Calculated properties

crystal	symmetry	system	theory	remark	computed electronic band gap [eV]	expt.
RuCoGaGe	F-43m	(110) surface, 6.2 Å film	HSE06	-	0.0	-
TaNb2Ru5	Pbam	(100) surface, 13.5 Å film	HISS	-	0.0	-
In₂Au₃PdNi₃	Cm	-	HSE06	-	0.0	-
Ga₃Fe₂	P-3m1	(0001) surface plane, slab thickness = 9.8 Å	HSEsol	-	0.0	-
Pt₂Fe₂V	-	slab model of the (001) surface, ~8 Å thick ({110} of the parent tetragonal lattice), outermost Pt replaced by Ir	vdW-DF-C09	doubtful	0.0	-
BiInCs₂I₆	R-3	(10-10) surface plane, slab thickness = 10.2 Å	BEEF-vdW	-	1.2	-
AgIrSc₂	Fm-3m	(110) surface plane, slab thickness = 6.9 Å	r²SCAN	-	0.0	-
NiRh	I4₁/amd	(100) surface plane, slab thickness = 3.6 Å	HSEsol	-	0.0	-
In₅N₂P₃	Cm	(010) surface plane, slab thickness = 3.9 Å	HISS	-	2.9	-
Ir₂YB₂	Fddd	(010) surface plane, slab thickness = 9.2 Å	HSE12	-	0.0	-
In₂PdZr	Cmcm	(001) surface plane, slab thickness = 10.4 Å	r²SCAN+rVV10	-	0.0	-
InCu₂Ba	R-3m	(11-20) surface plane, slab thickness = 6.7 Å	HSE06	-	0.0	-
CoAl3	P42/mnm	(100) surface, 6.2 Å film	HSE06	-	0.0	-
AgZr₅	P4/mmm	(101) surface plane, slab thickness = 9.2 Å	HSE06	-	0.0	-
MnV₂Ti	Immm	(100) surface plane, slab thickness = 8.8 Å	LDA	-	0.0	-
ordered InP₀.₇₅As₀.₂₅	-	slab model of the (11-20) surface, thickness ≈ 10 Å, indexed as {110} in the underlying cubic cell, Sb substituted for the outermost As	HSE06	-	1.5	-
Pd₂PtGe₄	R-3m	(11-20) surface plane, slab thickness = 5.9 Å	r²SCAN	-	0.0	-
AlB2-type Ga₂Ba	P6/mmm	-	TM	-	0.0	-
Al₂Ga₃N₂P₃	Cm	(010) surface plane, slab thickness = 5.3 Å	HISS	-	1.8	-
CdZn₃Mg₄Te₈	C2	-	HSE06	-	2.6	-
cubic InP	F-43m	(110) surface plane, slab thickness = 10.4 Å	GW (G₀W₀@PBEsol)	-	1.8	bulk InP (zinc blende, F-43m): band gap 1.34 eV (300 K)
PdCs₂I₂Cl₄	I4/mmm	(100) surface plane, slab thickness = 16.1 Å	HSE06	-	2.0	-
SnMgGe₂O₆	R3	free-standing 2D crystal, layer number N = 1	r²SCAN+SOC	-	4.1	-
Mo₈NiCr₇B₈	Cm	-	HSE06	-	0.0	-
InPtSr	Pnma	-	HSE06	-	0.0	-
RhLaGe	C2/m	(001) surface plane, slab thickness = 10.4 Å	HSE06	-	0.0	-
TiSnS₂Se₂	P-1	-	OFR2	-	0.0	-
Ti2Pt2GaSb	I-42d	-	HSE06	-	1.4	-
Al₂CoHf	Cmcm	(001) surface plane, slab thickness = 13.2 Å	HISS	-	0.0	-
AlCuSSe	Cc	(010) surface plane, slab thickness = 7.6 Å	HISS	-	3.4	-
CuSrAs	P-6m2	(11-20) surface plane, slab thickness = 10.4 Å	PBEsol	-	0.0	-
HgTeSe₂	C2/m	-	evGW0@r²SCAN	-	1.1	-